Computed values

- CoPt2Pd2 (I4/mmm): EAM (force field) bulk modulus 240 GPa